{"compound": "Ga4PAsSb2", "space_group": "P3m1", "method": "DFT-PBEsol", "volume per atom [A^3/atom]": 24.9}